Calculations on BaCdGe [No. 194] (r2SCAN structure) with LAK (remark: its Fermi surface is small, so slight doping could change this greatly) yield a product ρλ of resistivity and mean free path (constant mean free path, along a) of 213 ×10⁻¹⁶ Ω m², a product ρλ of resistivity and mean free path (constant mean free path, along c) of 524 ×10⁻¹⁶ Ω m² and a product ρλ of resistivity and mean free path (constant mean free path, from the conductivity's mean over directions) of 265 ×10⁻¹⁶ Ω m². With r2SCAN + spin-orbit coupling, we obtain for C4RhSc3 [No. 71] (r2SCAN structure, axes a < b < c) (remark: the lattice has imaginary phonons at 295 K in one or more functionals) a product ρλ of resistivity and mean free path (constant mean free path, along a) of 14.0 ×10⁻¹⁶ Ω m², a product ρλ of resistivity and mean free path (constant mean free path, along b) of 11.8 ×10⁻¹⁶ Ω m², a product ρλ of resistivity and mean free path (constant mean free path, along c) of 92.9 ×10⁻¹⁶ Ω m² and a product ρλ of resistivity and mean free path (constant mean free path, from the conductivity's mean over directions) of 18.0 ×10⁻¹⁶ Ω m². With DFT (r2SCAN), we obtain for BiO2Y2 [No. 139] (r2SCAN structure) a product ρλ of resistivity and mean free path (constant mean free path, along a) of 17.5 ×10⁻¹⁶ Ω m², a product ρλ of resistivity and mean free path (constant mean free path, along c) of 7770 ×10⁻¹⁶ Ω m² and a product ρλ of resistivity and mean free path (constant mean free path, from the conductivity's mean over directions) of 26.2 ×10⁻¹⁶ Ω m². Calculations on mercury [No. 166] (r2SCAN structure) with LAK (remark: the lattice has imaginary phonons at 295 K in one or more functionals) yield a product ρλ of resistivity and mean free path (constant mean free path, along a) of 15.7 ×10⁻¹⁶ Ω m², a product ρλ of resistivity and mean free path (constant mean free path, along c) of 11.3 ×10⁻¹⁶ Ω m² and a product ρλ of resistivity and mean free path (constant mean free path, from the conductivity's mean over directions) of 13.9 ×10⁻¹⁶ Ω m². Calculations on NbPZr [No. 62] (r2SCAN structure, axes b < a < c) with hybrid DFT (HSE06) yield a product ρλ of resistivity and mean free path (constant mean free path, along a) of 18.4 ×10⁻¹⁶ Ω m², a product ρλ of resistivity and mean free path (constant mean free path, along b) of 25.4 ×10⁻¹⁶ Ω m², a product ρλ of resistivity and mean free path (constant mean free path, along c) of 19.6 ×10⁻¹⁶ Ω m² and a product ρλ of resistivity and mean free path (constant mean free path, from the conductivity's mean over directions) of 20.7 ×10⁻¹⁶ Ω m². With hybrid DFT (HSE06), we obtain for α′-Ag3In [No. 221] (r2SCAN structure) a product ρλ of resistivity and mean free path (constant mean free path) of 9.18 ×10⁻¹⁶ Ω m². Calculations on β-NbPt3 (r2SCAN structure, axes a < b < c) with hybrid DFT (HSE06) yield a product ρλ of resistivity and mean free path (constant mean free path, from the conductivity's mean over directions) of 26.5 ×10⁻¹⁶ Ω m². With r2SCAN + spin-orbit coupling, we obtain for beta-WB [Cmcm] (remark: not checked against measurements) a product ρλ of resistivity and mean free path (constant mean free path, along a) of 9.36 ×10⁻¹⁶ Ω m², a product ρλ of resistivity and mean free path (constant mean free path, along b) of 7.86 ×10⁻¹⁶ Ω m², a product ρλ of resistivity and mean free path (constant mean free path, along c) of 5.73 ×10⁻¹⁶ Ω m² and a product ρλ of resistivity and mean free path (constant mean free path, averaged over directions) of 7.34 ×10⁻¹⁶ Ω m².